Computed values

Mo [P6/mmm] / SCAN / calculated electronic band gap 0.00 eV; vs experiment: Mo (phase not stated): band gap 0 eV (a metal, no gap)
Pd5GaP [P4/mmm] / optB88-vdW / E_form -0.51 eV atom⁻¹
Ti2AuAg [I4/mmm] / DFT (r2SCAN) / E_form -0.15 eV atom⁻¹
TaAu6Ni2 [C2/m] / MACE-MPA-0 (machine-learned potential) / E_form -0.01 eV atom⁻¹